ZrH4Si2O4 (P-4m2) was studied in r2SCAN+D4, where its calculated band gap equals 5.43 eV.
Within r2SCAN+U+rVV10, Rb2FeI4 (P21) is found to have a density of 4.06 g/cm³ and an energy above competing phases of -11 meV/atom.
Within r2SCAN, Rb3TbS3 (C2/m) is found to have a density of 3.29 g/cm³ and an energy above competing phases of 72 meV/atom.
Within r2SCAN, KNaSiO3 (C2/m) is found to have a volume of 15.7 Å³/atom.
GdScMg6 (Fm-3m) was studied in r2SCAN, where its density equals 2.98 g/cm³, its cohesive energy equals 2.35 eV/atom and its states at Fermi level equals 0.673 per eV per atom.
Li2Ni3I2O12 (R-3) was studied in r2SCAN, where its energy of formation equals -0.83 eV/atom.
Within r2SCAN, TiCrAs (Pnma) is found to have a volume of 14.9 Å³/atom.
VRuAs (Pnma) was studied in r2SCAN, where its energy of formation equals -0.45 eV/atom.